Simulation summary

When a cadmium-for-silicon substitution (Cd_Si) in NiSi2 in Fm-3m (1-in-32 replacement) is calculated with DFT (r2SCAN) (remark: doubtful), the D(E) averaged from about 0.4 eV below to about 0.4 eV above EF is 0.271 states/eV per atom.